Calculated properties

* Ru(0001), with a quarter layer of O in hcp hollows (2×2), reaction MoO2Cl2 → MoOCl2* + O*, 1.01 nm² cell, gas at 10 Pa: transition-state theory on r2SCAN+rVV10 (remark: this method missed its lab check on sticking probabilities; a higher saddle may lie on the way; the product can fall back, so it assumes a further step that takes 1 s; with estimated vibrations) lg(r_net / s⁻¹) per site, competing pathways excluded, T = 150 °C -5.9, lg(r_net / s⁻¹) per site, competing pathways excluded, T = 250 °C -4.7, lg(r_net / s⁻¹) per site, competing pathways excluded, T = 350 °C -3.9, lg(r_net / s⁻¹) per site, competing pathways excluded, T = 450 °C -3.3
* dried amorphous SiO₂ with 1.4 × 10¹⁴ free OH/cm² and strained, exposed surface Si, reaction O-H* + HfCl4 → O-HfCl3* + HCl at a full inhibitor layer of aniline (bound by aniline → C6H6N* + H*; 1.4 per nm²), surface cell area 1.45 nm², p = 10 Pa: transition-state theory on ωB97M-V//r2SCAN+rVV10 (remark: not checked against measurements; one patch of a glass that a learned potential made; the slab has a lower form; with estimated vibrations) lg(r_net / s⁻¹) per site, competing pathways excluded, T = 150 °C 4.0, lg(r_net / s⁻¹) per site, competing pathways excluded, T = 250 °C 4.1, lg(r_net / s⁻¹) per site, competing pathways excluded, T = 350 °C 3.9
* amorphous Si₃N₄, surface groups: 4.3 NH₂/nm² + 4.3 NH/nm², reaction C5H7O2* + H2O → Hacac + OH* at a full inhibitor layer of acetylacetone (enol) (bound by Hacac + NH2* → C5H7O2* + NH3; 3.4 per nm²), surface cell area 1.16 nm², p = 10 Pa: transition-state theory on optB88-vdW//r2SCAN+rVV10 (remark: r2SCAN+rVV10 missed its lab check on layers' densities and losses; a higher saddle may lie on the way; its edge-sharing tetrahedra may be unusually reactive; one patch of a glass that a learned potential made; the loss may only thin the layer; the slab has a lower form) lg(r_net / s⁻¹) per site, competing pathways excluded, T = 150 °C -6.7, lg(r_net / s⁻¹) per site, competing pathways excluded, T = 250 °C -5.4, lg(r_net / s⁻¹) per site, competing pathways excluded, T = 350 °C -4.5, lg(r_net / s⁻¹) per site, competing pathways excluded, T = 450 °C -3.9
* clean Cu(111) surface, reaction Hf(NMe2)4 → Hf(NMe2)3* + NMe2* (Hf(NMe2)4 = tetrakis(dimethylamido)hafnium) at a full inhibitor layer of pyrrole (bound by pyrrole → C4H4N* + ½ H2; 4.0 per nm²), surface cell area 1.48 nm², p = 10 Pa: transition-state theory on optB88-vdW//r2SCAN+rVV10 (remark: not checked against measurements; the inhibitors move aside, over an unknown barrier; the product can fall back, so it assumes a further step that takes 1 s; with estimated vibrations) lg(r_net / s⁻¹) per site, competing pathways excluded, T = 150 °C -6.9, lg(r_net / s⁻¹) per site, competing pathways excluded, T = 250 °C -9.1, lg(r_net / s⁻¹) per site, competing pathways excluded, T = 350 °C -10.6
* clean TiN(100), reaction Ru(chd)(CO)3 → C9H7O3Ru* + H* (by C-H scission, on the surface's metal atoms; Ru(chd)(CO)3 = tricarbonyl(1,3-cyclohexadiene)ruthenium) at a full inhibitor layer of bis(dimethylamino)dimethylsilane (bound by SiMe2(NMe2)2 → SiC4H12N* + C2H6N*; 1.1 per nm²), less one molecule per cell,, surface cell area 1.78 nm², p = 10 Pa: transition-state theory on r2SCAN+rVV10 (remark: not checked against measurements; assumes that the H is carried off; no saddle was found; other bonds change too; the products lie above the transition state; with estimated vibrations) lg(r_net / s⁻¹) per site, competing pathways excluded, T = 150 °C 3.0, lg(r_net / s⁻¹) per site, competing pathways excluded, T = 250 °C 2.3, lg(r_net / s⁻¹) per site, competing pathways excluded, T = 350 °C 1.8
* amorphous TiO2 with 4.1 OH per nm², reaction O-H* + Hf(OiPr)4 → O-Hf(OiPr)3* + iPrOH (Hf(OiPr)4 = tetraisopropoxohafnium), 1.46 nm² cell, gas at 10 Pa: transition-state theory on HSE06-D3(BJ)//r2SCAN+rVV10 (remark: r2SCAN+rVV10 missed its lab check on sticking probabilities; includes a surface proton's move; no saddle was found; one patch of a glass that a learned potential made; the path is probably at a poor site) lg(r_net / s⁻¹) per site, competing pathways excluded, T = 150 °C 3.0, lg(r_net / s⁻¹) per site, competing pathways excluded, T = 250 °C 4.0, lg(r_net / s⁻¹) per site, competing pathways excluded, T = 350 °C 4.0, lg(r_net / s⁻¹) per site, competing pathways excluded, T = 450 °C 4.0
* amorphous HfO₂ with 6.7 OH/nm², reaction [C2H3O2]* + HfCl4 → Cl* + [C2H3O2]HfCl3* at a full inhibitor layer of acetic acid (bound by AcOH + OH* → C2H3O2* + H2O; 6.7 per nm²), less one molecule per cell,, surface cell area 1.19 nm², p = 10 Pa: transition-state theory on HSE06-D3(BJ)//r2SCAN+rVV10 (remark: not checked against measurements; an unconfirmed saddle; in the adsorbed product the ligand only bridges to the surface; one patch of a glass that a learned potential made; the product can fall back, so it assumes a further step that takes 1 s; with estimated vibrations) lg(r_net / s⁻¹) per site, competing pathways excluded, T = 150 °C -5.5, lg(r_net / s⁻¹) per site, competing pathways excluded, T = 250 °C -3.1, lg(r_net / s⁻¹) per site, competing pathways excluded, T = 350 °C -2.6
* amorphous Ta₂O₅ with 4.7 OH/nm², reaction O-H* + Hf(NMe2)4 → O-Hf(NMe2)3* + HNMe2 (Hf(NMe2)4 = tetrakis(dimethylamido)hafnium), surface cell area 1.27 nm², p = 10 Pa: transition-state theory on HSE06-D3(BJ)//r2SCAN+rVV10 (remark: r2SCAN+rVV10 missed its lab check on sticking probabilities; an upper limit; no saddle was found; one patch of a glass that a learned potential made; the slab has a lower form; with estimated vibrations) lg(r_net / s⁻¹) per site, competing pathways excluded, T = 150 °C 4.1, lg(r_net / s⁻¹) per site, competing pathways excluded, T = 250 °C 4.1, lg(r_net / s⁻¹) per site, competing pathways excluded, T = 350 °C 4.0, lg(r_net / s⁻¹) per site, competing pathways excluded, T = 450 °C 4.0